DFT results

Q: What does LDA give for In2B5AlN8 [P3m1]?
A: The density of states within about 0.4 eV of the Fermi level is 0.063 states/eV per atom.